DFT results

Formula & Space group & Case & Theory & Remark & Result \\
\hline
TiNbF6 & Fm-3m & - & SevenNet-l3i5 (machine-learned potential) & - & polycrystalline shear modulus in the Voigt-Reuss-Hill approximation 25.47 GPa; aggregate Young's modulus Y (VRH) 70.60 GPa; second-order elastic constant C11 229.6 GPa; second-order elastic constant C12 40.21 GPa; second-order elastic constant C44 5.94 GPa; ν_H 0.386 \\
MgZn & Cmmm & - & r2SCAN & - & e-ph coupling constant 0.462; electronic MFP λ_e (T = 300 K) 13.23 nm \\
ordered Mg0.5Zn0.5O & P4/mmm, tetragonal & +3% uniaxial strain along [110], other dimensions held & optB88-vdW & - & strain energy per atom 7.529 meV atom⁻¹; uniaxial stress σ (positive in tension) 7.407 GPa \\
AgCd2InS4 & I-42m, tetragonal & - & r2SCAN & - & softest optical mode frequency at q = 0 (negative if unstable) 42.09 cm^-1; c-axis component of the lattice thermal conductivity tensor at 300 K 3.112 W/(m·K) \\
CuAg2Sn & I4/mmm & - & LDA & - & DOS within ~0.2 eV of E_F 0.268 states/eV per atom \\
Al4NAs2Sb & I-4, tetragonal & - & PET-OMAD-S (machine-learned potential) & - & softest optical mode frequency at q = 0 (negative if unstable) 98.42 cm^-1 \\
BaCd2N2 & P-3m1, trigonal & - & LDA & without LO-TO splitting & ω_max(Γ) 368 cm^-1 \\
InAl3O6 & R-3 & - & AM05 & - & heat of formation -2.52 eV per atom \\
ZrTa2Rh9 & P-3m1, trigonal & - & LDA & - & DOS within ~0.4 eV of E_F 0.715 states/eV per atom \\
CaPtCu2 & R3m, rhombohedral & - & PET-OMat-S (machine-learned potential) & - & volume 19.4 Å³/atom \\
Mg2CuAlSe4 & I-42m, tetragonal & - & r2SCAN & - & average electron effective mass 0.18 m_e \\
ordered Sn0.2Si0.8 & C2/m, monoclinic & - & SCAN & doubtful: it includes the strain energy of another functional's geometry & heat of formation 0.10 eV per atom \\